wurtzite Zn0.67Mg0.33O with Zr on 4.17% of the cation sites and compensating vacancies on 4.17% of the cation sites, stress-free, one quasi-random Zn28Mg16Zr2O48 cell, lowest unconstrained path found for polarization reversal in 48 formula units
functional: HSE06 on r2SCAN+rVV10 geometries
computed band gap E_g (at the transition state): 3.52 eV

layered hexagonal (held flat) AlN with Zn on 16.7% of the cation sites and Hf on 16.7% of the cation sites, clamped to the wurtzite phase's (0001) plane at +1% biaxial strain, one quasi-random Al32Zn8Hf8N48 cell
functional: r2SCAN+rVV10
V/N_cation: 20.76 Å³
axial ratio c/a: 1.402
mean biaxial stress (tension positive): -19.2 GPa

hydroxylated (101) face of α-cristobalite SiO2 with 4.9 OH nm⁻² present as single silanols, band of the Hf-O stretch of O bonded to C and Hf (mixed with the bend of OH bonded to Hf and Si; one mode per cell) at the reacting site after the step O-HfCl3* + MeOH → O-HfCl2(OMe)* + HCl (earlier: HfCl4 binds at O-H and loses Cl as HCl), lateral cell size 1.6 nm²
functional: r2SCAN+rVV10
remark: not checked against measurements; the product may have lower forms; less sure, as it couples to atoms that were held
infrared band strength per cell for out-of-plane polarisation: 5.1 km/mol

aqueous conversion of [Ce(C6H4O2)2(H2O)4]⁻ (distorted dodecahedral, doublet, ligand bound by 4 phenolic O) to [Ce(C6H4O2)2(H2O)2]⁻ (pentagonal pyramidal, doublet, ligand bound by 4 phenolic O), balanced by liquid water; ligand, in any protonation state: catecholate
functional: LC-ωPBE-D3(BJ)/SMD//B3LYP-D4 with no outer waters
remark: not checked against measurements
standard Gibbs free energy change at 25 °C: -9.4 kJ mol⁻¹

c-In2O3, zirconium-magnesium pair (Zr_In–Mg_In), lowest-energy configuration for each charge state
functional: r2SCAN meta-GGA
remark: not checked against measurements
lowest principal elastic dipole moment at charge 0 (positive sign: defect expands the lattice): -6.5 eV
intermediate eigenvalue of the elastic dipole tensor in charge state 0 (positive for lattice expansion): -5.8 eV
maximum eigenvalue of the elastic dipole tensor P_ij for q = 0 (positive = expansive): -5.2 eV

m-HfO2, tin-sulfur pair (Sn_Hf–S_O), charge +1, spin 1/2, on the O site with 3 Hf at a mean 2.08 Å, about C1 symmetry, nucleus: Hf with 6 O at 2.06 to 2.18 Å and 1 S at 2.48 Å, 2.48 Å from the atom with the most spin
functional: r2SCAN on HSE06 geometries
remark: this charge is never the stable one
local spin population from Voronoi analysis: -0.003 electrons

CoCp(CO)2 adsorbed on GaN(0001), with OH on three in four of the top Ga atoms and H2O on the rest, non-dissociative adsorption, θ = 0.95 nm⁻²
functional: rev-vdW-DF2//r2SCAN+rVV10
remark: not checked against measurements; the slab has an unscreened polarization field; the surface is metastable, as it has a lower form
adsorption energy, defined as E(adsorbate/surface) − E(surface) − E(free adsorbate): -0.53 eV

Ta2AlC (space group P6_3/mmc, hexagonal), scandium at the tantalum position
functional: PBEsol on r2SCAN geometries
remark: not checked against measurements
heat of solution of scandium (references: bulk Sc and bulk Ta): -0.41 eV

freestanding ZrO2 membrane with (001) faces and 6 cation layers, derived from the monoclinic P21/c polymorph, 2×1 cell, bare, 1 Zn on Zr sites and 1 O vacancy per 54 Å² cell, dopants in the middle layers
functional: r2SCAN+rVV10
remark: not checked against measurements; the doped film is only metastable; the k-mesh can miss a band edge
surface ionization potential on the side where the vacuum level lies higher: 8.10 eV
E_vac − E_VBM at the surface with the lower E_vac: 7.88 eV
higher-vacuum-level-side electron affinity: 4.17 eV
electron affinity relative to the lower of the film's two vacuum levels: 3.94 eV
computed band gap E_g (counting any surface states): 3.94 eV

RhAl (space group Pm-3m, cubic), indium diffusion via vacancies, substitutional on the Al site, paired with V_Al
functional: PBEsol on r2SCAN geometries
remark: not checked against measurements; activation energies built on it missed their lab check
E_m (3D): 2.19 eV
highest saddle-point energy for solute jumps, relative to the most stable solute–vacancy pair: 2.19 eV

decomposition of *HCOOH to *HCO and *OH on CH3-modified Ru(0001) (CH3 coverage 5.9 nm⁻²), simulation cell of 1.02 nm² in the surface plane
functional: rev-vdW-DF2
remark: this method missed its lab check on clean surfaces' barriers
intrinsic activation energy of the surface step, from the adsorbed reactant: 0.29 eV
transition-state energy relative to that on the clean surface, both referenced to the gas phase: 0.16 eV

diamond cubic Si (space group Fd-3m), Ge on Si's site next to Se on Si's site, charge +1, spin 1/2, about C3v symmetry, nucleus: Si with 3 Si at 2.34 to 2.35 Å and 1 Se at 2.51 Å, 4.21 Å from the atom with the most spin, mean of 3 alike
functional: HSE06 hybrid DFT
remark: probably depends on the cell's size; the isotropic part lacks core polarization
²⁹Si HFC A_xx (principal value of smallest magnitude): -6.73 MHz
²⁹Si principal hyperfine coupling constant (intermediate in magnitude): -6.76 MHz
largest-magnitude principal component of A(²⁹Si): -39.9 MHz

Si2H6* dissociation to 2 SiH3* on the Si termination of NbSi2(10-12), precovered with 9.1 Cl per nm², simulation cell of 1.53 nm² in the surface plane
functional: r2SCAN+rVV10//rev-vdW-DF2
remark: the same calculation in rev-vdW-DF2 missed its lab check on clean surfaces' barriers; the surface itself rearranges; the layer rearranges into a lower form than its reference; an adsorbed state may be short-lived; it may split as it lands; the layer has a lower arrangement that the search missed; counts from the reactant's rearranged layer; the top may be too high, as its layer is in a higher form than the reactant's; the search may have missed a lower arrangement of the layer; may include a further rebuilding of the surface; getting through the layer probably has a higher barrier; only an estimate, as no saddle converged
intrinsic activation energy of the surface step, from the adsorbed reactant: 1.70 eV

the reaction Ti(CH3NCH2)(N(CH3)2)3* → Ti(N(CH3)2)3* + CH3NCH2* on Si/Ti-terminated C54-TiSi2(131) (axes a < b < c)
functional: r2SCAN+rVV10//rev-vdW-DF2
remark: this method puts whole depositions too far uphill
ΔE_rxn (species adsorbed separately): -1.33 eV

4H-SiC (space group P63mc), vanadium (V, which isn't a vacancy) on Si's site next to a vacancy of Si, 4H polytype, charge -2, spin 1/2, on the hexagonal site of Si and the quasi-cubic site of Si, about C1 symmetry, nucleus: C with 4 Si at 1.88 to 1.91 Å, 2.93 Å from the atom with the most spin
functional: HSE06 hybrid DFT
remark: the ground state is unsure
carbon-13 contact hyperfine coupling: 13.5 MHz
¹³C anisotropic hyperfine parameter b (A∥ = a + 2b): 5.69 MHz
local spin population from Voronoi analysis: 0.048 electrons
site-projected net spin of s character (PAW sphere): 0.003 electrons
p-projected spin magnetization within the atom's PAW sphere: 0.029 electrons

a-In-Ga-O (cation ratio In:Ga = 2:1), O atom (bonded to 2 In and 1 Ga at 1.85 to 2.11 Å), quenched, defect-free, sample ID 6
functional: HSE06 on r2SCAN geometries
remark: such values missed their lab check; a learned potential made the glass
¹⁷O C_Q: 5.63 MHz